DFT results

As measured, FeCo (Pm-3m) has a density of 8.2 g/cm³ (wairauite). OFR2 gives B2 FeCo a density of 8.57 g/cm³ and a states at Fermi level of 0.63 per eV per atom.
r2SCAN meta-GGA gives CaTi₃O₇ in No. 62 a density of 3.37 g/cm³, an energy above competing phases of 92 meV/atom and a cohesive energy of 6.57 eV/atom.
r2SCAN meta-GGA gives Y₄Sb₂O in No. 139 a density of 5.97 g/cm³, an energy above competing phases of 122 meV/atom, a cohesive energy of 5.12 eV/atom and a states at Fermi level of 0.41 per eV per atom.
r2SCAN meta-GGA gives Ti₃NiZn₂ in No. 99 a density of 6.29 g/cm³, an energy above competing phases of 44 meV/atom, a cohesive energy of 3.87 eV/atom and a states at Fermi level of 0.53 per eV per atom.
r2SCAN meta-GGA gives BaSr₄O₅ in No. 12 a density of 5.24 g/cm³, an energy above competing phases of 17 meV/atom and a cohesive energy of 5.25 eV/atom.
r2SCAN meta-GGA gives ZrGe2O6 in Pbcn a density of 6.15 g/cm³, an energy above competing phases of 30 meV/atom and a cohesive energy of 5.80 eV/atom.
r2SCAN meta-GGA predicts that Zr₄Ti₃ in No. 176 has a density of 5.79 g/cm³, an energy above competing phases of 49 meV/atom, a cohesive energy of 5.21 eV/atom and a states at Fermi level of 0.97 per eV per atom.
r2SCAN meta-GGA predicts that Tc₂N in No. 194 has a density of 10.44 g/cm³, an energy above competing phases of -27 meV/atom, a cohesive energy of 5.98 eV/atom and a states at Fermi level of 0.46 per eV per atom.